Computed values

formula; space group; case; method; remark; isotropic ¹¹⁹Sn hyperfine coupling a [MHz]; axial ¹¹⁹Sn hyperfine coupling b (A∥ = a + 2b) [MHz]
rutile tin(IV) oxide; P42/mnm, #136; Au_{Sn} center, charge 0, spin 1/2, about C2h symmetry, nucleus: Sn with 6 O at 2.02 to 2.07 Å, 3.75 Å from the atom with the most spin, mean of 2 alike; DD-PBE0 on HSE06 geometries; the isotropic part lacks core polarization; 13.8; -5.69